Simulation summary

At the r2SCAN+rVV10 shifted to the HSE06 gap level, rhombohedral Ac₃LaCs₄S₈ (No. 166) shows a static index of refraction (electronic only) of 2.09, an optical dielectric constant of 4.35, an index of refraction n for 589 nm light of 2.17, a zero-frequency electronic birefringence Δn(0) of 0.068, a birefringence at a wavelength of 589 nm of 0.083 and a V_d of 16.

At the r2SCAN shifted to the HSE06 gap level, monoclinic ScBiAg₂S₄ (No. 10) shows a static index of refraction (electronic only) of 3.18, an optical dielectric constant of 10.1, an index of refraction n for 589 nm light of 3.70, a zero-frequency electronic birefringence Δn(0) of 0.293, a birefringence at a wavelength of 589 nm of 0.562 and a photon energy hν at the 1 per micron onset of direct absorption of 2.42 eV.